When Cd2OS [Pna21] (light: lamp, lifetime: 1, gap: HSE06, bands: semilocal, shift: 0.43) is calculated with AMSET (on r²SCAN+U's bands) (remark: with an input set by hand), the μ_e in the photovoltaic cell is 366.6 cm2/V·s and the hole mobility (μ_h) of the cell's absorber is 6.6 cm2/V·s.
We ran r²SCAN+U on Ba3Fe2O6 [I4/mmm] and found that its atomic volume is 15.6 Å^3/atom.
We ran HSE06 on Rb3BAs2 [C2/c] and found that its theoretical bandgap is 1.97 eV.
When Sc3AlO6 [R-3] is calculated with r²SCANh, the theoretical bandgap is 5.96 eV.